Computed values

crystal  system  functional  remark  out-of-plane IR intensity per cell [km/mol]
α-quartz SiO2(10-10) surface with 7.6 vicinal silanols/nm²  band of the O-H stretch of hydrogen-bonded OH bonded to Si (the lower in wavenumber of 2 such; one mode per cell) at the reacting site after the step O-H* + HfCl4 → O-HfCl3* + HCl, cell area 1.3 nm²  rev-vdW-DF2  not checked against measurements; the product may have lower forms  210
(2×1)-reconstructed Si(100) surface with each dimer capped by one OH and one H and all OH on the same side of the row  band of the bend of OH bonded to Si (one mode per cell) at the reacting site after the step O-H* + Hf(NEtMe)4 → O-Hf(NEtMe)3* + HNEtMe, cell area 1.2 nm²  rev-vdW-DF2  not checked against measurements; the product may have lower forms  15
aminated monoclinic HfO2(001), with 3.8 bridging NH2 and 3.8 bridging OH per nm²  band of the antisymmetric deformation of CH3 bonded to Si (6 modes per cell) at the reacting site after the step N-H* + SiMe3(NMe2) → N-SiMe3* + HNMe2, 1.1 nm² cell  rev-vdW-DF2  not checked against measurements; the product may have lower forms  5.5
uncovered (110) face of molybdenum  band of the C-O stretch of O bonded to C and two Mo (the lower in wavenumber of 2 such; one mode per cell) at the reacting site after the step CoCp(CO)2 → Co(C5H5)(CO)* + CO*, cell area 1.1 nm²  rev-vdW-DF2  not checked against measurements; the product may have lower forms  3.3
β-Si3N4(0001) with 6.0 NH2/nm² and 6.0 NH/nm²  band of the scissor of NH2 bonded to Hf and Si (2 modes per cell) at the reacting site after the step N-H* + N-HfCl3* → (N)2HfCl2* + HCl (earlier: HfCl4 binds at N-H and loses Cl as HCl), cell area 1.5 nm²  DFT-PBEsol  not checked against measurements; another conformer than in r2SCAN+rVV10; the product may have lower forms  20
amorphous InGaZnO4 slab bearing 6.9 OH per square nanometer of surface  band of the O-H stretch of hydrogen-bonded OH bonded to Al, Ga and In (one mode per cell) at the reacting site after the step O-H* + O-AlMe2* → (O)2AlMe* + CH4 (earlier: AlMe3 monomer binds at O-H and loses Me as CH4), cell area 1.2 nm²  r²SCAN+rVV10  not checked against measurements; one small patch, and a learned potential made the glass; noisy force constants; the product may have lower forms  0.0